tetragonal LaNi$_{2}$GaSi in No. 107
functional: r²SCAN
shear modulus: 39 GPa
E: 104 GPa

tetragonal chromium antimonate (CrSbO$_{4}$) in No. 109
functional: r²SCAN
maximum local magnetic moment: 2.38 μ_B
magnetization: 0.00 T
energy advantage of parallel spin alignment over the best alternative arrangement: -13.7 meV per magnetic atom

trigonal AgScP$_{2}$Se$_{6}$ in No. 163
functional: r²SCAN+rVV10
formation enthalpy: -0.63 eV/atom

tetragonal HfTaRh$_{2}$ in No. 123
functional: GGA-PBE
total magnetic moment per atom: 0.00 μ_B/atom

cubic Mn$_{3}$CBi in No. 221
functional: r²SCAN
mass density: 8.66 g/cc
energy relative to the most stable decomposition products: 108 meV per atom
cohesive energy of the solid: 3.87 eV/atom
DOS(E$_{F}$): 0.54 per eV per atom

orthorhombic vanadium antimonate (VSbO$_{4}$) in No. 65
functional: r²SCAN
total magnetic moment per atom: 0.00 μ_B/atom

orthorhombic Mn$_{3}$Co in No. 71
functional: r²SCAN
bulk modulus: 113 GPa

tetragonal NaInS$_{2}$ in No. 141
functional: r²SCAN+rVV10
calculated electronic band gap: 1.89 eV
experimental value: NaInS2 (R-3m): band gap 2.3 eV

TlFeO2 in P1
functional: r²SCAN
mass density: 7.01 g/cc
cohesive energy of the solid: 4.38 eV/atom

monoclinic Tl$_{2}$MnO$_{3}$ in No. 11
functional: r²SCAN+U
volume per atom: 19.8 Å³ per atom

tetragonal palladium oxide in No. 131
functional: HSE
calculated minimum direct energy gap: 0.90 eV
experimental value: band gap 1.0 eV

orthorhombic BaTa$_{2}$Se$_{3}$S in No. 35
functional: r²SCAN+rVV10
volume per atom: 24.0 Å³ per atom

rhombohedral TaBe$_{4}$C$_{3}$ in No. 166
functional: r²SCAN
volume per atom: 7.9 Å³ per atom

orthorhombic PtBrCl in No. 31
functional: r²SCAN+rVV10
mass density: 7.05 g/cc
energy relative to the most stable decomposition products: 68 meV per atom
cohesive energy of the solid: 3.35 eV/atom

monoclinic Ca$_{2}$LuI$_{6}$ in No. 10
functional: r²SCAN+rVV10
maximum local magnetic moment: 0.38 μ_B
magnetization: 0.00 T
energy advantage of parallel spin alignment over the best alternative arrangement: -14.7 meV per magnetic atom

orthorhombic Ra$_{2}$SiS$_{4}$ in No. 62
functional: r²SCANh
calculated electronic band gap: 3.76 eV